First-principles data

Q: What does r²SCAN+rVV10 give for a single W adatom on Al(111) with Mg in a quarter of its top layer (remark: functionals disagree on its spin; the added element's arrangement is assumed)?
A: The adatom–Al bond length (shortest) at the lowest-barrier diffusion transition state is 2.36 angstrom, the transition-state height above the clean surface's topmost atom, for the lowest-barrier hop is 1.34 angstrom and the absolute value of the Hirshfeld-projected spin moment on the adatom, easiest-hop TS is 2.07 Bohr magnetons.